## tetragonal Al₂GaYN₄ in P4̄2m, in the InGaAl₂N₄ lattice
DFT (PBEsol) results
mh* (harmonic average over directions): 1.808 m0

## YScO3 in R-3c
r2SCAN meta-GGA results
mh* (harmonic average over directions): 0.804 m0

## trigonal ordered MoS₀.₅Se₁.₅ in P3m1, (0001) in-plane biaxial strain of -1%
rSCAN results
mh* (harmonic average over directions): 0.964 m0

## monoclinic Zn₅HgSe₆ in Pm
r2SCAN meta-GGA results
mh* (harmonic average over directions): 0.273 m0

## tetragonal SnZr₃Ba₄O₁₂ in P4/mmm, (001) in-plane biaxial strain of +2%
vdW-DF-cx results
mh* (harmonic average over directions): 1.187 m0

## rhombohedral HfSiC₂ in R3m, [11̄00] axis strained uniaxially by +1.5%
DFT (PBEsol) results
mh* (harmonic average over directions): 1.034 m0

## cubic BaZrO3 in Pm-3m
vdW-DF-cx results
remark: doubtful
mh* (harmonic average over directions): 1.186 m0

## cubic perovskite TiSrO₃, at 7.5 gigapascals
DFT (PBE) results
remark: doubtful
mh* (harmonic average over directions): 1.134 m0